DFT results

rhombohedral K2Ba4Fe4Sn3O17 (R32) by DFT-HSE06 → E_form -2.0 eV/atom
tetragonal RuSbO4 (I41md) by DFT-r2SCAN → E_form -1.4 eV/atom
monoclinic TaPtTe3 (P21/m) by r2SCAN+rVV10 → E_form -0.4 eV/atom
orthorhombic CsV2F6 (Imma) by r2SCAN+U → E_form -3.2 eV/atom
rhombohedral CaLaMgTaO6 (R3) by DFT-r2SCAN → E_form -3.4 eV/atom
rhombohedral CaZnSnN2 (R3m) by DFT-r2SCAN → E_form -0.5 eV/atom
cubic CaFe8As24 (Pm-3) by DFT-r2SCAN → E_form -0.2 eV/atom
monoclinic Mn2VO5 (C2/c) by DFT-r2SCAN → E_form -2.3 eV/atom